DFT results

When 3C-SiC (F-43m) at a substitutional P doping level of 4.5×10²⁰/cm³ (0.926% of C sites) (periodic neutral impurities, r2SCAN lattice of the undoped host, spin-orbit coupling neglected) is calculated with TASK on r2SCAN geometries (remark: not checked against measurements), the calculated band gap of the undoped host is 1.990 eV.
When the P-4m2 phase of Si3Ge with 1.5×10²¹ phosphorus atoms per cubic centimeter filling 4.17% of the silicon lattice positions (ordered alloy, periodic array of neutral dopants, site beside 4 Si, at the undoped r2SCAN lattice, site symmetry -42m, no spin-orbit coupling) is calculated with TASK on r2SCAN geometries (remark: not checked against measurements), the calculated band gap of the undoped host is 0.756 eV.
We ran HSE06 on r2SCAN geometries on 4H-SiC (P63mc) doped with indium to 1.3×10²¹ cm⁻³ (2.78% of the silicon sites) (r2SCAN cell dimensions of the dopant-free crystal, periodic neutral dopants, h site 4-fold coordinated by C, local point group 3m, spin-orbit effects excluded) (remark: not checked against measurements) and found that its calculated band gap of the undoped host is 3.137 eV.
When InAs (F-43m) with Zn on 3.12% of the In sites (5.6×10²⁰ cm⁻³) (periodic array of neutral dopants, at the undoped r2SCAN+rVV10 lattice, no spin-orbit coupling) is calculated with LAK on r2SCAN geometries (remark: not checked against measurements), the calculated band gap of the undoped host is 0.593 eV.